Computed values

r2SCAN+rVV10 predicts that an isolated Fe adatom on Mo(110) has an adatom–Mo bond length (shortest) at the most stable site of 2.44 angstrom, a perpendicular height over the clean surface's highest atom, in the most favorable site of 1.84 angstrom, a Bader charge at the lowest-energy site of -0.06 e and a Hirshfeld spin moment (absolute value) of the adsorbed atom at its global-minimum adsorption site of 3.01 μB. r2SCAN+rVV10 predicts that an isolated W adatom on one Mo layer pseudomorphic with Ru(0001) (remark: the added element's arrangement is assumed) has a minimum adatom–Mo distance at the TS of the lowest-barrier hop of 2.39 angstrom, a height h at the TS of the most favorable hop, above the top atom of the clean surface of 1.79 angstrom, a Bader charge at the transition state for the most favourable hop of -0.14 e and an absolute Hirshfeld spin moment of the adatom at the saddle point of the easiest hop of 0.00 μB. r2SCAN+rVV10 gives a single W adatom on a pseudomorphic Mo monolayer on W(110) (remark: the added element's arrangement is assumed) a minimum adatom–Mo distance at the TS of the lowest-barrier hop of 2.35 angstrom, a height h at the TS of the most favorable hop, above the top atom of the clean surface of 1.83 angstrom, a Bader charge at the transition state for the most favourable hop of -0.19 e and an absolute Hirshfeld spin moment of the adatom at the saddle point of the easiest hop of 0.00 μB. rev-vdW-DF2 predicts that a single H atom adsorbed on the pristine β-Mo2N(001) surface has a minimum adatom–Mo distance at the TS of the lowest-barrier hop of 1.80 angstrom, a height h at the TS of the most favorable hop, above the top atom of the clean surface of 1.15 angstrom, a Bader charge at the transition state for the most favourable hop of -0.38 e and an absolute Hirshfeld spin moment of the adatom at the saddle point of the easiest hop of 0.00 μB.